r2SCAN-D4//ωB97X-D3(BJ) predicts that the gas-phase dissociation BMe(OMe) → BMe + OCH3 (remark: not checked against measurements) has a bond cleavage energy at 0 K of 4.87 eV.
B2GP-PLYP-D3(BJ)//ωB97X-D3(BJ) gives the gas-phase dissociation InMeF(dmp) → InMeF + dmp (dmp: 3-dimethylaminopropyl) (remark: not checked against measurements) a bond cleavage energy at 0 K of 3.37 eV.
ωB97M-V//ωB97X-D3(BJ) gives the gas-phase dissociation GaCl(NMe2) → GaCl + NMe2 (remark: not checked against measurements) a bond cleavage energy at 0 K of 0.73 eV.
r2SCAN-D4//ωB97X-D3(BJ) gives the gas-phase dissociation AlH(OMe)2 → AlH(OMe) + OCH3 (remark: not checked against measurements) a bond cleavage energy at 0 K of 4.61 eV.